Simulation summary

5-layer MoSe2 with AbA BcB AbA BcB CaC stacking, sites lettered from the bottom, anions in capitals; optB86b-vdW (remark: not checked against measurements); lattice constant (fixed at the lone layer's): 3.291 Å; electrostatic potential step (vacuum above minus below): -104.9 mV; out-of-plane 2D polarization (positive upward): -0.929 pC/m
parallel bilayer of Bi2SeTe2 sliding from AbCaB CaBcA to AbCaB AbCaB stacking, sites lettered from the bottom, anions in capitals; optB86b-vdW (remark: not checked against measurements); lattice constant (fixed at the lone layer's): 4.285 Å
MgCl2 layer stacked antiparallel on GaS and sliding from the AbbA BaC to the AbbA CbA configuration, sites lettered from the bottom, anions in capitals, strained to a common lattice; rev-vdW-DF2 (remark: not checked against measurements); lattice constant: 3.611 Å; change in the electrostatic potential step (vacuum above minus below): 21.0 mV; switchable 2D polarization (half the magnitude of the change in the vertical dipole per area): 0.093 pC/m; peak interlayer shear stress (out of AbbA CbA stacking): 232 MPa
antiparallel bilayer of H-WTe2 on GaS sliding from AbbA BaB to AbbA CbC stacking, sites lettered from the bottom, anions in capitals, strained to a common lattice; DFT (LDA) (remark: not checked against measurements); lattice constant: 3.503 Å; change in the electrostatic potential step (vacuum above minus below): -10.4 mV; switchable 2D polarization (half the magnitude of the change in the vertical dipole per area): 0.046 pC/m; sliding barrier (out of AbbA BaB stacking): 28.46 meV per unit cell; sliding barrier per area (out of AbbA BaB stacking): 2.678 meV/Å²; sliding barrier (out of AbbA CbC stacking): 5.21 meV per unit cell
bilayer of α-In2Se3-type In2S3, upper layer fourfold side up and lower layer fourfold side down, sliding from AbBcA BaCcB to AbBcA CbAaC stacking, at +4% biaxial strain, sites lettered from the bottom, anions in capitals; rev-vdW-DF2 (remark: not checked against measurements); lattice constant (fixed at the lone layer's with this strain): 4.046 Å; change in the electrostatic potential step (vacuum above minus below): 16.6 mV; switchable 2D polarization (half the magnitude of the change in the vertical dipole per area): 0.074 pC/m; peak interlayer shear stress: 465 MPa; 2D elastic constant C11 of one layer: 58.8 N/m; 2D elastic constant C12 of one layer: 21.2 N/m
ZrSSe(Se-Zr-S)/ZrS2 on sliding AbC AbC → AbC BcA, ZrSSe on top and its atoms listed from the bottom, sites lettered from the bottom, anions in capitals, strained to a common lattice; optB86b-vdW (remark: not checked against measurements); lattice constant: 3.680 Å; change in the electrostatic potential step (vacuum above minus below): 39.6 mV; switchable 2D polarization (half the magnitude of the change in the vertical dipole per area): 0.175 pC/m
WSSe (S-W-Se upward) sliding atop WSSe (Se-W-S upward) from AbA BcB to AbA CaC stacking, under a vertical pressure of 2 GPa, sites lettered from the bottom, anions in capitals; DFT (LDA) (remark: not checked against measurements); lattice constant (fixed at the lone layer's): 3.191 Å; change in the electrostatic potential step (vacuum above minus below): 260.1 mV; switchable 2D polarization (half the magnitude of the change in the vertical dipole per area): 1.152 pC/m; sliding barrier: 33.28 meV per unit cell; sliding barrier per area: 3.774 meV/Å²; peak interlayer shear stress: 1038 MPa